Computed values

With PET-MAD (a learned potential), we obtain for a Σ3 twist (110) grain boundary in Cu with its tight atom taken out, in a 2-fold cell a segregation energy normalised per defect of -0.73 eV, a grain boundary energy of 0.895 J/m^2 and a grain-boundary free volume of 0.229 Å. With r2SCAN, we obtain for the Ru (101̄3) grain boundary with substitutional S at both the loose and tight sites a segregation energy normalised per defect of -1.50 eV, a grain boundary energy of -1.36 J/m^2, a grain-boundary free volume of 1.11 Å and a specific grain boundary resistance of 0.7207 fΩ m². With PET-MAD (a learned potential), we obtain for a Σ7 (123) boundary in molybdenum with sulfur replacing the host atom at its smallest-volume site a segregation energy normalised per defect of -2.02 eV, a grain boundary energy of -0.00494 J/m^2 and a grain-boundary free volume of 0.717 Å. With r2SCAN, we obtain for the Σ3 twist (110) copper grain boundary with an impurity S atom occupying interstice 1 a segregation energy normalised per defect of -0.709 eV, a grain boundary energy of 0.403 J/m^2, a grain-boundary free volume of 0.841 Å and a specific grain boundary resistance of 0.5366 fΩ m².